Formula & Symmetry & Functional & Shear elastic modulus [GPa] & Young's modulus (Y) [GPa] & experiment \\
\hline
InOsO$_4$ & P2$_1$/c & r2SCAN & 85 & 225 & - \\
zinc-blende BeS & F-43m & r2SCAN & 70 & 169 & - \\
aluminum orthophosphate & P$\bar{1}$ & r2SCAN & 45 & 104 & AlPO4 (α-quartz type, P3121): shear modulus 33.02 GPa (298 K, Hill average from single-crystal constants, ultrasonic pulse) \\
BaCdPF & P6$_3$mc & r2SCAN & 27 & 70 & - \\
Cs$_4$BiCu$_6$SbF$_{22}$ & Cm & r2SCAN+U & 17 & 43 & - \\
ZrFe$_2$Co$_2$Al$_8$ & P4/nmm & r2SCAN & 98 & 237 & - \\
W$_3$Al$_8$ & C2/m & r2SCAN & 121 & 290 & - \\
Pa$_2$InSb & I4/mmm & r2SCAN & 46 & 117 & - \\
Zn$_4$FeScO$_7$ & P6$_3$/mmc & r2SCAN+U & 54 & 147 & - \\
Nb$_5$Sn$_3$ & I4/mcm & r2SCAN & 78 & 201 & - \\
MnFeSc2O6 & P31m & r2SCAN & 79 & 209 & - \\
NiFeNbO4F2 & Pm & r2SCAN+U & 71 & 186 & - \\
CdNiO$_2$ & Fd$\bar{3}$m & r2SCAN+U & 72 & 190 & - \\
LuVRu$_4$Sn$_2$ & P4/mmm & r2SCAN & 110 & 280 & - \\
Sr$_2$ScO$_3$ & Immm & r2SCAN & 63 & 156 & - \\
Ni2MoO5 & I41/amd & r2SCAN+U & 50 & 132 & - \\
YSbO$_4$ & P2/c & r2SCAN & 70.8 & 178 & - \\
GaCrVO$_4$ & Imma & r2SCAN+U & 81 & 215 & - \\
NiMn$_2$Sb$_2$O$_{10}$ & P4$_2$/mnm & r2SCAN+U & 113 & 289 & - \\
Mn$_2$NbAl & Fm$\bar{3}$m & PBEsol & 109 & 279 & - \\
CaCo$_3$O$_6$ & Cmcm & r2SCAN & 70 & 178 & - \\
Tl(OH)3 & R-3 & r2SCAN+rVV10 & 28 & 75 & - \\
VRhGe & Pnma & r2SCAN & 78 & 204 & - \\
BaSrRuNbO$_6$ & P6$_3$/mmc & r2SCAN & 78 & 202 & - \\